DFT results

With PBE0-D3(BJ)//ωB97X-D3(BJ), we obtain for the gas-phase ion-pair formation e⁻ + Si(nPr)Cl3 → Si(nPr)Cl2⁺ + Cl⁻ + e⁻ (remark: not checked against measurements) a thermochemical threshold energy at 0 K of 8.21 eV.

Calculations on SiClI2* -> SiI2* + Cl* on IrSi(011) with Si termination, in the b < a < c setting with rev-vdW-DF2 (remark: the saddle has no imaginary mode on a rigid slab) yield a Cl-Si distance in the transition state (breaking bond) of 2.36 Å, a net Bader charge on the adsorbate in the transition state of 0.10 e and a zero-point correction to the forward barrier of -0.02 eV.

Calculations on interstitial H in Nb2N in P-31m (most stable site, H next to 6 Nb and 2 N) with r2SCAN meta-GGA (remark: rough, from a coarse k-mesh) yield a relaxation volume of 0.8 Å³.

Calculations on interstitial-type H defect near the boundary of non-crystalline Al2O3 on non-crystalline In3GaZn2O8 (6.8 Å into the amorphous In3GaZn2O8 from interface 2, bonded to 1 O at charge +1, bonded to 1 In + 1 Zn at charge -1) with HSE06 hybrid DFT (remark: one site in one model) yield a net spin moment (charge state -1) of 0.00 μB, a length of the H atom's shortest bond, to Zn (charge state -1) of 1.742 Å and an intrinsic atomic orbital (IAO) charge of the H atom (charge state -1) of -0.38 e.